Relaxed structures from a DFT study of the reaction SiHCl3* → SiCl3* + H* on Si-terminated NiSi2(111) precovered with 5.2 CH2CHCH2 per nm²

They can include metastable forms and reference structures, such as a clean host or a free molecule. Learned potentials proposed many of the starting structures, and made any amorphous part.

A slab (C18H30Ni36Si72), relaxed in rev-vdW-DF2 with the first 54 atoms held:
156
Lattice="11.5344 0 0 -5.7672 9.9891 0 0 0 30" pbc="T T F"
Si 0 2.22 6
Si 3.845 2.22 6
Si 7.69 2.22 6
Si -1.922 5.55 6
Si 1.922 5.55 6
Si 5.767 5.55 6
Si -3.845 8.879 6
Si 0 8.879 6
Si 3.845 8.879 6
Ni 1.922 1.11 6.785
Ni 5.767 1.11 6.785
Ni 9.612 1.11 6.785
Ni 0 4.44 6.785
Ni 3.845 4.44 6.785
Ni 7.69 4.44 6.785
Ni -1.922 7.769 6.785
Ni 1.922 7.769 6.785
Ni 5.767 7.769 6.785
Si 0 0 7.57
Si 3.845 0 7.57
Si 7.69 0 7.57
Si -1.922 3.33 7.57
Si 1.922 3.33 7.57
Si 5.767 3.33 7.57
Si -3.845 6.659 7.57
Si 0 6.659 7.57
Si 3.845 6.659 7.57
Si 1.922 1.11 9.139
Si 5.767 1.11 9.139
Si 9.612 1.11 9.139
Si 0 4.44 9.139
Si 3.845 4.44 9.139
Si 7.69 4.44 9.139
Si -1.922 7.769 9.139
Si 1.922 7.769 9.139
Si 5.767 7.769 9.139
Ni 0 0 9.924
Ni 3.845 0 9.924
Ni 7.69 0 9.924
Ni -1.922 3.33 9.924
Ni 1.922 3.33 9.924
Ni 5.767 3.33 9.924
Ni -3.845 6.659 9.924
Ni 0 6.659 9.924
Ni 3.845 6.659 9.924
Si 0 2.22 10.709
Si 3.845 2.22 10.709
Si 7.69 2.22 10.709
Si -1.922 5.55 10.709
Si 1.922 5.55 10.709
Si 5.767 5.55 10.709
Si -3.845 8.879 10.709
Si 0 8.879 10.709
Si 3.845 8.879 10.709
Si -1.913 3.316 12.286
Si 1.96 3.305 12.282
Si 5.801 3.325 12.305
Si -3.821 6.661 12.293
Si 0.027 6.655 12.291
Si 3.877 6.65 12.288
Si -5.732 9.964 12.277
Si -1.881 9.98 12.298
Si 1.951 9.978 12.297
Ni 0.019 2.194 13.007
Ni 3.88 2.212 13.049
Ni -1.904 5.543 13.029
Ni 1.953 5.524 13.016
Ni 5.797 5.564 13.046
Ni 0.038 8.861 13.05
Ni 3.885 8.865 13.021
Ni 7.721 2.206 13.067
Ni -3.803 8.876 13.052
Si 0.019 4.416 13.726
Si 1.953 1.112 13.821
Si 5.794 1.088 13.829
Si 9.637 1.071 13.83
Si 3.89 4.433 13.834
Si 7.694 4.439 13.812
Si -1.885 7.758 13.843
Si 1.973 7.755 13.814
Si 5.799 7.774 13.871
Si 0.025 2.22 15.396
Si 1.951 5.499 15.396
Si 3.921 2.217 15.522
Si 7.716 2.181 15.542
Si -1.886 5.519 15.474
Si 5.786 5.601 15.527
Si 0.093 8.823 15.534
Si 3.908 8.807 15.474
Si -3.728 8.899 15.469
Ni 0.019 4.415 15.959
Ni 5.805 1.048 16.078
Ni 1.965 1.144 16.086
Ni 9.652 1.07 16.083
Ni 3.89 4.445 16.101
Ni 7.715 4.417 16.053
Ni -1.844 7.725 16.109
Ni 2.015 7.681 16.065
Ni 5.9 7.859 16.16
Si 0.035 0.09 16.825
Si -1.883 3.322 16.89
Si 1.935 3.363 16.887
Si -3.767 6.606 16.888
Si 0.086 6.587 16.912
Si 2.003 9.899 16.947
Si 5.795 3.343 16.963
Si -1.887 9.956 16.965
Si 3.245 6.184 17.532
C 5.801 7.69 18.247
C 6.985 6.798 18.615
C 4.428 7.197 18.645
C 1.739 3.945 18.707
C 0.599 6.276 18.735
H 5.964 8.677 18.722
C 9.583 3.092 18.809
C 1.917 5.478 18.816
H -3.44 9.653 18.778
C 7.567 0.002 18.865
H 5.202 2.088 18.931
H 8.8 2.318 18.875
C 5.771 3.035 18.887
H 3.793 8.067 18.864
C -2.37 9.922 18.854
H 7.104 0.992 18.985
H 6.639 5.819 18.972
H -1.018 2.606 19.138
H 0.758 3.624 19.093
H 1.002 9.283 19.139
H 6.801 2.804 19.198
H 0.742 7.271 19.187
H 3.43 0.959 19.259
H 2.499 3.415 19.306
H -0.216 5.782 19.287
H 8.317 4.794 19.367
H -3.887 7.229 19.382
H -1.691 7.909 19.407
H 9.666 0.356 19.492
H 4.202 4.415 19.582
H 4.493 6.642 19.601
C -2.33 4.236 19.678
C -1.663 8.956 19.734
H 2.357 5.693 19.81
C 2.953 9.89 19.812
C 5.175 4 19.851
C -1.701 4.605 20.8
C -1.023 9.265 20.867
C 5.724 4.351 21.02
C 2.892 9.325 21.023
H 4.81 0.306 21.229
H -0.813 4.08 21.161
H 6.697 3.967 21.336
H -2.055 5.449 21.396
H 1.978 8.853 21.391
H -0.54 8.495 21.472
H 5.22 5.046 21.695
H 3.761 9.307 21.683
